compound  case  functional  result
Sr-substituted m-phase ZrO2 (P21/c) with a Sr cation fraction of 6.25% and a compensating O-vacancy fraction of 3.12%  0% biaxial strain relative to the polar phase's (001) plane, lowest-energy orientation for this phase, one Zr30Sr2O62 SQS cell  r²SCAN+rVV10  volume per cation site 35.30 Å³; mean in-plane stress (positive if tensile) -1.0 GPa
Ca+Ta co-substituted AlN in the zinc blende structure (cation site fractions: Ca 4.17%, Ta 2.08%)  stress-free, Al45Ca2TaN48 SQS supercell, one configuration  r²SCAN+rVV10  volume per cation site 21.46 Å³
Gd,Nb co-doped antipolar orthorhombic Pbca ZrO2 with 6.25% Gd and 6.25% Nb on the cation sites  stress-free, Zr28Gd2Nb2O64 SQS supercell, one configuration  r²SCAN+rVV10  volume per cation site 33.87 Å³
Gd-substituted Al0.83Sc0.17N in the rocksalt structure (Gd cation-site fraction 8.33%)  stress-free, Al36Sc8Gd4N48 SQS supercell, one configuration  r²SCAN+rVV10  volume per cation site 18.96 Å³
layered hexagonal AlN, held flat, with Hf substituted on 12.5% of cation sites and 4.17% of cation sites left vacant for charge compensation  stress-free, Al40Hf6N48 SQS supercell, one configuration  r²SCAN+rVV10  volume per cation site 20.53 Å³; c/a ratio 1.267
layered hexagonal (held flat) AlN with In on 33.3% of the cation sites  clamped to the wurtzite phase's (0001) plane at -2% biaxial strain, one quasi-random Al32In16N48 cell  r²SCAN+rVV10  volume per cation site 23.30 Å³; c/a ratio 1.679; mean in-plane stress (positive if tensile) -26.8 GPa
rock-salt phase of Al0.75Sc0.25N containing 2.08 at.% Zn (cation basis) and 2.08 at.% O (anion basis)  stress-free, Al35Sc12ZnN47O SQS supercell, one configuration  r²SCAN+rVV10  volume per cation site 18.19 Å³
non-polar Pbcn phase of HfO2  epitaxially strained to the (011) plane of the polar phase at +1% biaxial strain, in its own lowest-energy orientation  r²SCAN+rVV10  volume per cation site 35.66 Å³; mean in-plane stress (positive if tensile) -5.3 GPa
tetragonal ZrO2 (P42/nmc) with Si on 12.5% of cation sites in a layer-by-layer filling of adjacent cation planes normal to the polar phase's c axis  Zr28Si4O64 supercell, zero stress  r²SCAN+rVV10  volume per cation site 33.01 Å³
polar orthorhombic (Pca21) HfO2 with C on 6.25% of the cation sites  stress-free, one quasi-random Hf30C2O64 cell, uniform polarization reversal with oxygen crossing the cation planes, through Pbcm  r²SCAN+rVV10  volume per cation site (at the transition state) 32.96 Å³; theoretical band gap (at the transition state) 3.95 eV
wurtzite AlN alloyed with Ca and Ti at 12.5% and 12.5% of the cation sites, respectively  zero stress, one Al36Ca6Ti6N48 SQS supercell, coherent switching path through the planar layered-hexagonal structure  r²SCAN+rVV10  volume per cation site (at the transition state) 21.40 Å³; c/a ratio (at the transition state) 1.274; theoretical band gap (at the transition state) 1.13 eV
antipolar orthorhombic (Pbca) Hf0.5Zr0.5O2 doped with 9.38 cat.% Mg, charge-compensated by oxygen vacancies on 4.69% of the O sites  stress-free, Zr15Hf14Mg3O61 SQS supercell, one configuration  r²SCAN+rVV10  volume per cation site 33.07 Å³